With WC, we obtain for SnHgAg2S3Se [P1] (remark: doubtful: it includes the strain energy of another functional's geometry) a configurational energy (Cm ordering taken as zero) of -2.920 meV/atom. Calculations on VNbHf2N4 [P-1] (P-1-type order, 80% pairs of dissimilar atoms) with mBEEF (remark: doubtful: it includes the strain energy of another functional's geometry) yield a configurational energy (Cm ordering taken as zero) of -5.770 meV/atom. With HSE06, we obtain for ZnBeSe2 [Pm] a configurational energy (Cm ordering taken as zero) of 9.119 meV/atom. With r2SCAN+D3(BJ), we obtain for PtPdSe3S [P-1] (P-1 order with 42% unlike pairs) a configurational energy (Cm ordering taken as zero) of 1.744 meV/atom. Calculations on Ga4TeS3 [C2/m] (P1 order with 44% unlike pairs) with r2SCAN+D3(BJ) (remark: doubtful: it includes the strain energy of another functional's geometry) yield a configurational energy (Cm ordering taken as zero) of -12.21 meV/atom. Calculations on BiSn2SbTe5 [P1] (P1-type order, 33% pairs of dissimilar atoms) with PBEsol yield a configurational energy (Cm ordering taken as zero) of 0.519 meV/atom. With rev-vdW-DF2, we obtain for Sb4O2S2TeSe [P-1] (P-1-type order, 100% pairs of dissimilar atoms) a configurational energy (Cm ordering taken as zero) of 1.019 meV/atom. Calculations on SnCdCu2Se3Te [Aem2] with HSE06 (remark: doubtful: it includes the strain energy of another functional's geometry) yield a configurational energy (Cm ordering taken as zero) of 0.773 meV/atom. With SevenNet-0 (machine-learned potential), we obtain for In2AuAg3MgCa [R-3m] (remark: doubtful: the cells may differ in a second way, such as a distortion that only some of them made, so their differences needn't come from the stated change) a configurational energy (Cm ordering taken as zero) of 1.945 meV/atom. With r²SCAN, we obtain for Na2BaSrB2O6 [C2/m] (C2/m order with 60% unlike pairs) a configurational energy (Cm ordering taken as zero) of -2.463 meV/atom. Calculations on SrVSbO6 [P-1] (P-1 order with 33% unlike pairs) with HSE06 (remark: doubtful: it includes the strain energy of another functional's geometry) yield a configurational energy (Cm ordering taken as zero) of -51.68 meV/atom. With r²SCAN, we obtain for PbTaNbO6 [P-1] (P-1 order with 33% unlike pairs) a configurational energy (Cm ordering taken as zero) of -0.111 meV/atom. With TPSSh, we obtain for Al2GaInN3P [Ima2] (remark: doubtful: it includes the strain energy of another functional's geometry) a configurational energy (Cm ordering taken as zero) of 14.46 meV/atom. Calculations on ZnCu2GeS3Te [Cm] (P1-type order, 50% pairs of dissimilar atoms) with PET-OMat-S (machine-learned potential) yield a configurational energy (Cm ordering taken as zero) of -0.880 meV/atom. Calculations on Cu3AsS3Se [Ama2] with SCAN (remark: doubtful: it includes the strain energy of another functional's geometry) yield a configurational energy (Cm ordering taken as zero) of 2.986 meV/atom. With HSE06, we obtain for Cu2HgPbS3Se [P1] (P1 order with 50% unlike pairs) (remark: doubtful: it includes the strain energy of another functional's geometry) a configurational energy (Cm ordering taken as zero) of 14.41 meV/atom. With HISS, we obtain for Ti3ZrB2 [P-1] (remark: doubtful: it includes the strain energy of another functional's geometry) a configurational energy (Cm ordering taken as zero) of -23.03 meV/atom. Calculations on LaSrO4 [C2/m] (C2/m-type order, 54% pairs of dissimilar atoms) with LDA (remark: doubtful: it includes the strain energy of another functional's geometry) yield a configurational energy (Cm ordering taken as zero) of -12.04 meV/atom. With HSEsol, we obtain for Al5Ir2NiCo2 [P-1] (ordered C2/m structure) (remark: doubtful: it includes the strain energy of another functional's geometry) a configurational energy (Cm ordering taken as zero) of -5.768 meV/atom. With LDA, we obtain for SnSr2Ba2S5 [P1] (P1-type order, 44% pairs of dissimilar atoms) (remark: doubtful: it includes the strain energy of another functional's geometry) a configurational energy (Cm ordering taken as zero) of -8.194 meV/atom. With MS1, we obtain for InAl4AsPSb3 [P1] (P1 order with 80% unlike pairs) a configurational energy (Cm ordering taken as zero) of -0.742 meV/atom. Calculations on In2Au3Pd2Ni2 [P-1] (P-1-type order, 43% pairs of dissimilar atoms) with MACE-MPA-0 (machine-learned potential) yield a configurational energy (Cm ordering taken as zero) of -13.46 meV/atom. With r2SCAN+rVV10, we obtain for WNbTaHfSi2 [Amm2] (remark: doubtful: it includes the strain energy of another functional's geometry) a configurational energy (Cm ordering taken as zero) of 0.234 meV/atom. Calculations on AuAgPt3 [Cm] (ordered R3m structure) with EAM (force field) yield a configurational energy (Cm ordering taken as zero) of 9.387 meV/atom.